DFT results

At the MACE-MPA-0+D3(BJ) (machine-learned potential) level, ordered YSc0.5In0.5N2 [P2/m] shows a shear modulus (Hill average) of 120.5 GPa, a Young's modulus (Hill average) of 293.6 GPa, a Poisson's ratio (Hill average) of 0.218, a longitudinal speed of sound in a polycrystal of 7.325 km/s, a transverse speed of sound in a polycrystal of 4.396 km/s and an elastic Debye temperature of 614.1 K. At the MACE-MPA-0 (machine-learned potential) level, Fe2Co3Ni3 intermetallic [P-4m2] shows a shear modulus (Hill average) of 87.09 GPa, a Young's modulus (Hill average) of 225.0 GPa, an elastic constant C11 of 241.5 GPa, an elastic constant C12 of 137.1 GPa, an elastic constant C13 of 151.5 GPa and an elastic constant C33 of 259.5 GPa. According to MACE-MPA-0 (machine-learned potential), the titanium cobalt tin silicide Ti3Co3SnSi2 [P-62m] has a shear modulus (Hill average) of 68.13 GPa, a Young's modulus (Hill average) of 179.1 GPa, an elastic constant C11 of 218.2 GPa, an elastic constant C12 of 101.6 GPa, an elastic constant C13 of 142.6 GPa and an elastic constant C33 of 270.5 GPa. In the lab, Lu2O3 (Ia-3) shows a Young's modulus of 178 GPa (ceramic). In the lab, Lu2O3 (Mn2O3 type, Ia-3) shows a shear modulus of 69.31 GPa (polycrystal, 293 K, 96% dense, resonance). According to DFT (PBEsol), hexagonal Lu2O3 (remark: doubtful) has a shear modulus (Hill average) of 48.17 GPa, a Young's modulus (Hill average) of 131.6 GPa and an elastic constant C11 of 273.1 GPa. According to PET-OMat-S (machine-learned potential), Fe7CoMnNi5 intermetallic [P4mm] has a shear modulus (Hill average) of 80.80 GPa, a Young's modulus (Hill average) of 203.6 GPa, an elastic constant C11 of 291.1 GPa, an elastic constant C12 of 6.93 GPa, an elastic constant C13 of 113.2 GPa and an elastic constant C33 of 228.7 GPa. At the PET-OMat-S (machine-learned potential) level, CdPt7 intermetallic [Fm-3m] shows a shear modulus (Hill average) of 50.58 GPa, a Young's modulus (Hill average) of 140.8 GPa, an elastic constant C11 of 257.9 GPa, an elastic constant C12 of 196.0 GPa and an elastic constant C44 of 70.35 GPa. According to DFT (PBEsol), ordered InGa0.5Al0.5Se3 [R3] has a shear modulus (Hill average) of 21.69 GPa, a Young's modulus (Hill average) of 58.99 GPa, an elastic constant C11 of 111.1 GPa, an elastic constant C12 of 63.95 GPa, an elastic constant C13 of 44.47 GPa and an elastic constant C33 of 106.9 GPa. At the SevenNet-l3i5 (machine-learned potential) level, CuRu3 [R-3m] shows a shear modulus (Hill average) of 79.10 GPa, a Young's modulus (Hill average) of 218.0 GPa, an elastic constant C11 of 407.1 GPa, an elastic constant C12 of 234.7 GPa, an elastic constant C13 of 235.2 GPa and an elastic constant C33 of 458.5 GPa. At the GFN1-xTB (tight binding) level, CoNi3GeSi3 [Pm] (remark: doubtful: it relaxed to a cell whose proportions differ from the given one's by over 8%) shows a shear modulus (Hill average) of 43.06 GPa, a Young's modulus (Hill average) of 114.1 GPa, a Poisson's ratio (Hill average) of 0.325, a longitudinal speed of sound in a polycrystal of 5.191 km/s, a transverse speed of sound in a polycrystal of 2.645 km/s and an elastic Debye temperature of 373.2 K. According to PET-MAD-S 1.6 (machine-learned potential), the cesium titanium tungsten bromide Cs2TiWBr6 [P-3m1] has a shear modulus (Hill average) of 11.89 GPa, a Young's modulus (Hill average) of 29.86 GPa, an elastic constant C11 of 25.83 GPa, an elastic constant C12 of 11.10 GPa, an elastic constant C13 of 16.80 GPa and an elastic constant C33 of 60.46 GPa. According to MACE-MPA-0 (machine-learned potential), Cd3Zn3S5Se [P3m1] has a shear modulus (Hill average) of 19.81 GPa, a Young's modulus (Hill average) of 52.93 GPa, an elastic constant C11 of 78.91 GPa, an elastic constant C12 of 40.85 GPa, an elastic constant C13 of 34.70 GPa and an elastic constant C33 of 108.2 GPa. According to PET-OMAD-S (machine-learned potential), rock-salt ScS [Fm-3m] has a shear modulus (Hill average) of 58.24 GPa, a Young's modulus (Hill average) of 147.4 GPa, an elastic constant C11 of 267.4 GPa, an elastic constant C12 of 23.61 GPa, an elastic constant C44 of 33.74 GPa and a Poisson's ratio (Hill average) of 0.266. At the PET-OMat-S (machine-learned potential) level, LaTl3 intermetallic [Pm-3m] (in the LaIn3 lattice) shows a shear modulus (Hill average) of 23.65 GPa, a Young's modulus (Hill average) of 62.53 GPa, an elastic constant C11 of 79.19 GPa, an elastic constant C12 of 48.21 GPa and an elastic constant C44 of 31.40 GPa. At the PBE+D3(BJ) level, InGa3Te4 [P3m1] shows a shear modulus (Hill average) of 16.38 GPa, a Young's modulus (Hill average) of 40.62 GPa, an elastic constant C11 of 65.51 GPa, an elastic constant C12 of 19.35 GPa and an elastic constant C13 of 11.69 GPa. At the PET-OMat-S (machine-learned potential) level, CoAu4 intermetallic [P-1] shows a shear modulus (Hill average) of 18.87 GPa, a Young's modulus (Hill average) of 54.09 GPa, a highest zone-centre vibration of the computed cell of 158.9 cm⁻¹, a Poisson's ratio (Hill average) of 0.433, a longitudinal speed of sound in a polycrystal of 3.099 km/s and a transverse speed of sound in a polycrystal of 1.061 km/s. According to PET-OMat-S (machine-learned potential), ordered Cd0.625Hg0.375S0.875Se0.125 [R3m] has a shear modulus (Hill average) of 16.95 GPa, a Young's modulus (Hill average) of 45.70 GPa, an elastic constant C11 of 78.25 GPa, an elastic constant C12 of 38.41 GPa, an elastic constant C13 of 33.80 GPa and an elastic constant C33 of 83.37 GPa. According to SevenNet-0 (machine-learned potential), ordered Mg2Ge0.5Si0.5O4 [I-4] has a shear modulus (Hill average) of 40.45 GPa, a Young's modulus (Hill average) of 106.2 GPa, an elastic constant C11 of 119.0 GPa, an elastic constant C12 of 79.15 GPa, an elastic constant C13 of 75.93 GPa and an elastic constant C33 of 154.8 GPa. According to DFT (PBEsol), the cesium lithium lanthanum fluoride Cs2LiLaF6 [Fm-3m] has a shear modulus (Hill average) of 11.44 GPa, a Young's modulus (Hill average) of 30.95 GPa, an elastic constant C11 of 41.63 GPa, an elastic constant C12 of 31.50 GPa and an elastic constant C44 of 19.56 GPa. At the EAM (force field) level, Co3Ni2Ag intermetallic [P-3m1] shows a shear modulus (Hill average) of 46.91 GPa, a Young's modulus (Hill average) of 126.7 GPa, an elastic constant C11 of 222.7 GPa, an elastic constant C12 of 108.7 GPa, an elastic constant C13 of 88.50 GPa and an elastic constant C33 of 256.2 GPa. At the SevenNet-0 (machine-learned potential) level, FeCo3PdNi3 [P-4m2] shows a shear modulus (Hill average) of 57.49 GPa, a Young's modulus (Hill average) of 157.7 GPa, an elastic constant C11 of 237.9 GPa, an elastic constant C12 of 186.8 GPa, an elastic constant C13 of 185.6 GPa and an elastic constant C33 of 247.9 GPa. According to SevenNet-0 (machine-learned potential), the hafnium phosphide Hf2P [P-62m] has a shear modulus (Hill average) of 52.41 GPa, a Young's modulus (Hill average) of 140.3 GPa, an elastic constant C11 of 202.8 GPa, an elastic constant C12 of 116.6 GPa, an elastic constant C13 of 114.4 GPa and an elastic constant C33 of 210.6 GPa. At the MACE-MPA-0+D3(BJ) (machine-learned potential) level, SnSi5C6 [P3m1] shows a shear modulus (Hill average) of 134.2 GPa, a Young's modulus (Hill average) of 331.1 GPa, an elastic constant C11 of 402.5 GPa, an elastic constant C12 of 127.1 GPa, an elastic constant C13 of 82.96 GPa and an elastic constant C33 of 471.7 GPa. At the DFT (PBEsol) level, the lutetium niobium oxide LuNbO4 [P2/c] shows a shear modulus (Hill average) of 67.88 GPa, a Young's modulus (Hill average) of 179.0 GPa, a Poisson's ratio (Hill average) of 0.319, a longitudinal speed of sound in a polycrystal of 5.684 km/s and a transverse speed of sound in a polycrystal of 2.933 km/s. According to PET-OMAD-S (machine-learned potential), ordered Al2BiAs0.5Sb0.5 [P-42m] has a shear modulus (Hill average) of 24.80 GPa, a Young's modulus (Hill average) of 63.54 GPa, an elastic constant C11 of 70.81 GPa, an elastic constant C12 of 36.60 GPa, an elastic constant C13 of 37.19 GPa and an elastic constant C33 of 71.89 GPa. According to PW91, the sodium gold oxide Na3AuO [Pm-3m] has a shear modulus (Hill average) of 20.41 GPa, a Young's modulus (Hill average) of 50.49 GPa, an elastic constant C11 of 62.86 GPa, an elastic constant C12 of 16.54 GPa and an elastic constant C44 of 18.76 GPa. According to PET-MAD-S 1.6 (machine-learned potential), Al3AsSb2 [Imm2] has a shear modulus (Hill average) of 31.65 GPa, a Young's modulus (Hill average) of 79.76 GPa, a Poisson's ratio (Hill average) of 0.260, a Vickers hardness (empirical estimate) of 4.778 GPa, a longitudinal speed of sound in a polycrystal of 4.901 km/s and a transverse speed of sound in a polycrystal of 2.791 km/s. At the PET-OMat-S (machine-learned potential) level, SnSiO4 [Cmmm] (on the lattice of SnGeO4) shows a shear modulus (Hill average) of 89.78 GPa and a Young's modulus (Hill average) of 221.1 GPa. At the MACE-MPA-0 (machine-learned potential) level, FeGa intermetallic [Pm-3m] shows a shear modulus (Hill average) of 30.24 GPa, a Young's modulus (Hill average) of 83.29 GPa, an elastic constant C11 of 115.7 GPa, an elastic constant C12 of 111.7 GPa, an elastic constant C44 of 91.32 GPa and a Poisson's ratio (Hill average) of 0.377. According to EAM (force field), L12 Pt3Pb [Pm-3m] has a shear modulus (Hill average) of 7.08 GPa, a Young's modulus (Hill average) of 20.82 GPa, an elastic constant C11 of 114.0 GPa, an elastic constant C12 of 113.1 GPa, an elastic constant C44 of 21.64 GPa and a Poisson's ratio (Hill average) of 0.469. According to SevenNet-l3i5 (machine-learned potential), Co6GeSi5 [Pmm2] has a shear modulus (Hill average) of 61.58 GPa, a Young's modulus (Hill average) of 165.2 GPa, a Poisson's ratio (Hill average) of 0.341, a longitudinal speed of sound in a polycrystal of 6.083 km/s, a transverse speed of sound in a polycrystal of 2.988 km/s and an elastic Debye temperature of 444.3 K. According to PET-OMat-S (machine-learned potential), Pb3HgSTe3 [P3m1] has a shear modulus (Hill average) of 3.85 GPa, a Young's modulus (Hill average) of 10.89 GPa, an elastic constant C11 of 40.56 GPa, an elastic constant C12 of 37.79 GPa, an elastic constant C13 of 13.46 GPa and an elastic constant C33 of 18.07 GPa. According to DFT (PBE), Ge2N2O [C2/m] has a shear modulus (Hill average) of 114.1 GPa, a Young's modulus (Hill average) of 283.9 GPa and an energy relative to the Cmc21 structure of 124.0 meV/atom.